DFT results

Crystal; Space group; System; Functional; Remark; Result
hcp Co; P6₃/mmc; substitutional magnesium; RPBE; this method missed its lab check; "formation energy relative to the unstrained crystal at -1.5% hydrostatic volume strain 94 meV; formation energy relative to the unstrained crystal at +1.5% hydrostatic volume strain -95 meV; formation energy relative to the unstrained crystal at -2% biaxial strain in the (001) plane 155 meV; formation energy relative to the unstrained crystal at +2% biaxial strain in the (001) plane -172 meV; change in defect formation energy at -1% strain under uniaxial stress along [100] 20 meV; change in defect formation energy at +1% strain under uniaxial stress along [100] -25 meV"
Si; -; defect pair of substitutional gallium and substitutional indium, most stable geometry for each charge state; HSE06; the pair may not be bound; "formation energy relative to the unstrained crystal at -1.5% hydrostatic volume strain, charge -2, Fermi energy at the valence band edge 133 meV; formation energy relative to the unstrained crystal at +1.5% hydrostatic volume strain, charge -2, Fermi energy at the valence band edge -134 meV"